Computed values

Hf2MnB2 (No. 127), (101) face, film 5.8 angstroms in thickness | PBEsol | mean density of states in a window of roughly ±0.2 eV centred on E_F: 0.720 states/eV per atom | spin polarisation of the electronic states near the Fermi level: -13.44 % | largest atomic spin magnetic moment: 2.697 μB
Zr4C3P (No. 166), (11-20) face, film 5.1 angstroms in thickness | r2SCAN+SOC | calculated band gap: 0.00 eV
Ag5F4Br (No. 87), (100) face, film 3.9 angstroms in thickness | HSEsol | calculated band gap: 2.31 eV
NbPd2Al3 (No. 123), Mn(Nb) center, substitution level 1/4 | MACE-MPA-0 (machine-learned potential) | substitutional energy: 0.47 eV
HfNi2ZnAl4 (No. 139) | r2SCAN | mean density of states in a window of roughly ±0.4 eV centred on E_F: 0.363 states/eV per atom
Ga2TeSe (P2/m) | SCAN+rVV10 | average volume per atom: 27.5 Å³/atom
Bi2S3O12 (No. 15), Br(O) center (site 1 of 6), substitution level 1/24 | HISS | calculated energy of the lowest unoccupied state relative to the highest occupied state: 2.648 eV | total magnetization of the cell: 1 μB | largest atomic spin magnetic moment: 0.357 μB
Pd3Nb6S16Br2 (No. 1), middle dopant–dopant configuration | OFR2 | mean density of states in a window of roughly ±0.4 eV centred on E_F: 0.227 states/eV per atom
TiAlN (I-4m2), (100) surface, 4.2 Å film | PBEsol | WF: 3.38 eV
RbLiCd3O4 (Cm) | GAM (remark: doubtful: it includes the strain energy of another functional's geometry) | formation energy from the elements: -1.02 eV/atom
Ti4Ir2Co (No. 166) | HSE06 (remark: doubtful: it includes the strain energy of another functional's geometry) | formation energy from the elements: -0.75 eV/atom
chalcopyrite copper aluminum selenide (No. 122), Sn(Se) center, substitution level 1/16 | r2SCAN+D3(BJ) | substitutional energy: 3.37 eV
HfNi4Si2 (No. 136), Sn(Si) center, substitution level 1/8 | GAM | substitutional energy: 2.65 eV
NiAg2Al5 (R3m) | EAM (force field) (remark: without LO-TO splitting) | highest phonon wavenumber at q = 0 (without LO–TO splitting): 290 1/cm
ZrIr2Si (No. 63), (001) face, film 13.8 angstroms in thickness | HSE06 | mean density of states in a window of roughly ±0.2 eV centred on E_F: 0.497 states/eV per atom
Ta2W3C5 (Amm2), neutral Ta vacancy, 30-atom cell | BLYP | mean density of states in a window of roughly ±0.4 eV centred on E_F: 0.441 states/eV per atom
ZrCoPt2 (No. 123), V(Zr) (q = 0) center, calculated in a cell of 32 atoms | PBEsol | mean density of states in a window of roughly ±0.4 eV centred on E_F: 0.801 states/eV per atom | spin polarisation of the electronic states near the Fermi level: -57.23 % | total magnetization of the cell: 9.132 μB | largest atomic spin magnetic moment: 1.367 μB
Sn2AgAu3In2Bi2 (P3m1) | r2SCAN | calculated band gap: 0.00 eV
In4Au3SnBi (No. 156) | r2SCAN | lattice parameter a: 4.654 Å | lattice constant c: 11.93 Å
Mg3La3AuIn2 (No. 189), (10-10) face, film 19.9 angstroms in thickness | HSE03 | calculated band gap: 0.00 eV
In2Pd4SnSbBi2 (No. 8) | PET-OMat-S (machine-learned potential) | average volume per atom: 23.2 Å³/atom
Ru2Co3 (No. 12), (100) face, film 3.6 angstroms in thickness | mBEEF | WF: 4.68 eV
α-Sr2VO4 (No. 139), (100) face, film 9.4 angstroms in thickness | vdW-DF | magnetic moment per atom: 0.12 μ_B/atom
CaRu2BGe2 (No. 123), Ca(Ru) (q = 0) center, calculated in a cell of 24 atoms | HSE06 | mean density of states in a window of roughly ±0.4 eV centred on E_F: 0.211 states/eV per atom